Simulation summary

* ordered Ti3In0.5Ga0.5(101) surface [Cmmm, no. 65]: DFT (r2SCAN) E_surf 1.77 J/m²
* Cs2KYH6 [Fm-3m, no. 225]: r2SCAN+U ΔSCF, scaled to measurement estimated energy of the first Ce³⁺ 4f–5d absorption band 2.14 eV
* Rh4InSn3 [R3, no. 146]: DFT (r2SCAN) density ρ 10.71 g cm⁻³, formation energy with respect to competing phases 42 meV atom⁻¹, cohesive energy 4.70 eV per atom, N(EF) 0.67 per eV per atom
* Sr3Sc4O9 [R3]: hybrid DFT (HSE06) V/N 13.7 Å³/atom
* Ti2TaAuC2 [P63/mmc, no. 194]: DFT (r2SCAN) bulk modulus 207 GPa
* Na4Al3HSi3O14(010) surface [Cc, no. 9]: DFT (r2SCAN) (remark: perhaps lowered by a distortion) E_surf 1.49 J/m²
* LiInSe [R-3m, no. 166]: r2SCAN+rVV10 density ρ 4.81 g cm⁻³, formation energy with respect to competing phases 66 meV atom⁻¹, cohesive energy 3.19 eV per atom
* MgMo6S8 [P1, no. 1]: DFT (r2SCAN) (remark: the magnetic order is undecided) maximum on-site magnetic moment 0.19 Bohr magnetons, μ0M 0.00 T, magnitude of the spin polarization at the Fermi level 0.00 %, lowest energy among non-FM spin configurations, referenced to FM -1 meV per magnetic atom
* Y11Ga20TiO48 [F222, no. 22]: DFT (PBEsol) (remark: the magnetic order is undecided) total magnetic moment per atom 0.01 μ_B/atom
* Ca3BiCuTi3O12 [P1, no. 1]: DFT (r2SCAN) density ρ 5.36 g cm⁻³, formation energy with respect to competing phases 46 meV atom⁻¹, cohesive energy 5.82 eV per atom
* Zr2Co3Ir [R-3m]: DFT (r2SCAN) total magnetic moment per atom 0.65 μ_B/atom
* Cu21Mn3Si3O12(PO4)5 [P1, no. 1]: DFT (r2SCAN) density ρ 5.09 g cm⁻³, formation energy with respect to competing phases 137 meV atom⁻¹, cohesive energy 4.75 eV per atom
* Ca2GaSbO6 [R-3, no. 148]: r2SCAN+rVV10 total magnetic moment per atom 0.00 μ_B/atom
* GeSi17C18 [Pm, no. 6]: HSE06+D3 V/N 10.1 Å³/atom
* Ta2AlSi2 [P4/mbm]: DFT (r2SCAN) density ρ 9.89 g cm⁻³, cohesive energy 6.14 eV per atom, N(EF) 0.42 per eV per atom
* Zr7Sn15TaMoO48 [P1, no. 1]: DFT (r2SCAN) (remark: the magnetic order is undecided) total magnetic moment per atom 0.04 μ_B/atom
* Ga3Mo2S7 [P-6, no. 174]: hybrid DFT (HSE06) calculated energy gap 1.97 eV
* ScNiB2 [Cmcm, no. 63]: DFT (r2SCAN) density ρ 5.15 g cm⁻³, formation energy with respect to competing phases 24 meV atom⁻¹, cohesive energy 5.97 eV per atom, N(EF) 0.39 per eV per atom
* Rb2K2OCl2(001) surface [I4/mmm, no. 139]: r2SCAN+rVV10 E_surf 0.15 J/m²
* Zr3Si4SbSe [Amm2, no. 38]: DFT (r2SCAN) density ρ 5.84 g cm⁻³, formation energy with respect to competing phases 7 meV atom⁻¹, cohesive energy 5.37 eV per atom, N(EF) 0.20 per eV per atom
* ZrAl8C7 [R-3m, no. 166]: DFT (r2SCAN) total magnetic moment per atom 0.00 μ_B/atom
* La5AuTe4 [C2/m]: r2SCAN+rVV10 modulus of rigidity (G) 27 GPa, Young modulus 69 GPa
* Sc5O4N2 [P-3m1]: DFT (r2SCAN) density ρ 4.25 g cm⁻³, formation energy with respect to competing phases 86 meV atom⁻¹, cohesive energy 6.82 eV per atom, N(EF) 0.10 per eV per atom
* Sr4InAs3Te [Pbam, no. 55]: r2SCAN+rVV10 density ρ 4.74 g cm⁻³, formation energy with respect to competing phases 55 meV atom⁻¹, cohesive energy 3.79 eV per atom